First-principles data

cubic SiC (3C, F-43m) with 3.12% of the carbon atoms replaced by thallium (1.5×10²¹ cm⁻³), neutral dopants in a periodic supercell, undoped r2SCAN lattice parameters, without SOC | LAK on r2SCAN geometries (remark: not checked against measurements) | computed mean energy of the lowest minority-spin impurity band in the gap (above the valence band edge): 1.80 eV | computed bottom of the lowest minority-spin impurity band in the gap (above the valence band edge): 1.67 eV | computed top of the lowest minority-spin impurity band in the gap (above the valence band edge): 2.13 eV | filling of the lowest minority-spin impurity band in the gap: 99 % | share on Tl of the lowest minority-spin impurity band in the gap: 29 % | share on Tl's neighbors of the lowest minority-spin impurity band in the gap: 27 %